Calculated properties

| compound | system | method | remark | result |
|---|---|---|---|---|
| amorphous SiO2 with 4.1 Si-CH3 per nm² | etch step (*O)3Si(CH3) + HF(g) → (*O)3SiF + CH4(g) (HF replacing CH3), at the Si that starts bonded to O at 1.61, O at 1.64, O at 1.66 and C at 1.84 Å, whose 1.84 Å bond breaks, 1.45 nm² cell | HSE06-D3(BJ)//r2SCAN+rVV10 with a CCSD(T) cluster correction | not checked against measurements; may include the release of crowding strain; one patch of a glass that a learned potential made; one site of one small amorphous model | ΔE (separated reactants → separated products) -1.67 eV; reaction energy before product desorption (relative to isolated reactants) -1.79 eV; desorption energy E_des of the volatile product 0.12 eV |
| Si-terminated TiSi(210) (lattice constants b < c < a) with adsorbed SiH₃Cl | - | detailed balance with unit sticking on RPBE//rev-vdW-DF2 | the same calculation in rev-vdW-DF2 missed its lab check on binding energies | log10 of the desorption rate constant in s⁻¹ at 200 °C 11.9; log10 of the desorption rate constant in s⁻¹ at 300 °C 12.8; log10 of the desorption rate constant in s⁻¹ at 400 °C 13.3 |
| clean W(110) surface | reaction HfCl4 → HfCl3* + Cl* at a full inhibitor layer of trimethylamine (bound by NMe3 → C3H8N* + ½ H2; 3.4 per nm²), less one molecule per cell,, 1.48 nm² surface unit cell, gas-phase pressure of 10 Pa | transition-state theory on rev-vdW-DF2//r2SCAN+rVV10 | not checked against measurements; the inhibitors move aside, over an unknown barrier; with estimated vibrations | decadic logarithm of the reverse reaction rate constant, k in s⁻¹, at 250 °C 12.5; log10 of the site-normalized forward reaction rate in s⁻¹ at 250 °C, treating the reaction as irreversible 4.1 |
| Mo(110)/m-HfO₂(010)/Mo(110) stack with 5.6 extra O atoms per nm² | O atom (bonded to 3 Hf at 2.03 to 2.15 Å; 3.9 Å into the monoclinic HfO2(010) from the electrode's outer plane) in a stack | LAK ΔSCF on r2SCAN geometries | atoms' shifts narrowly missed their lab check; one small model of the interface; the shift's zero is unsure by a few tenths of an eV | O 1s XPS chemical shift referenced to the average binding energy of sites 3 to 5.5 Å from the metal in monoclinic HfO₂(010) -0.39 eV |